First-principles data

## amorphous In-Ga-Zn-O (In:Ga:Zn = 2:1:3), In atom (bonded to 5 O at 2.08 to 2.25 Å), defect-free quenched configuration #3
HSE06 on r2SCAN geometries results
remark: such values missed their lab check, which had only other elements; a learned potential made the glass
quadrupole coupling C_Q of ¹¹⁵In: 111 MHz